When V₃ZnN [R3̄m] is calculated with DFT (r2SCAN), the bulk elastic modulus is 162 GPa.